Computed values

## BaSrBi (F-43m)
r²SCAN+rVV10 results
Ba–Bi nearest-neighbor distance: 3.52 Å
Sr–Bi nearest-neighbor distance: 3.52 Å

## C₁₆H₁₄Ag₄I₅N (#7)
r²SCAN+rVV10 results
C–H nearest-neighbor distance: 1.08 Å
C–N nearest-neighbor distance: 1.34 Å
nearest-neighbour spacing d(C–C): 1.37 Å
Ag–I nearest-neighbor distance: 2.80 Å